We ran PBEsol on HSE06 geometries on the platinum–sulfur complex (Pt_Si–S_Si) in diamond cubic Si in Fd-3m, cubic (charge +1, spin 1/2, about C1 symmetry, nucleus: Si with 3 Si at 2.34 to 2.37 Å and 1 Pt at 2.35 Å, 2.35 Å from the atom with the most spin) (remark: rough, as it's sensitive to the k-mesh; the isotropic part lacks core polarization) and found that its ²⁹Si Fermi contact term is -49.0 MHz and its anisotropic part b of the silicon-29 hyperfine interaction (where A∥ = a + 2b) is -13.6 MHz. When the beryllium–fluorine complex (Be_Si–F_C) in 4H-SiC (4H polytype, charge 0, spin 1/2, on the hexagonal site of Si and the quasi-cubic site of C, about C1 symmetry, nucleus: Si with 4 C at 1.84 to 1.91 Å, 3.12 Å from the atom with the most spin) is calculated with DD-PBE0 on HSE06 geometries (remark: this charge is never the stable one; the isotropic part lacks core polarization), the ²⁹Si Fermi contact term is -76.3 MHz and the anisotropic part b of the silicon-29 hyperfine interaction (where A∥ = a + 2b) is -1.30 MHz.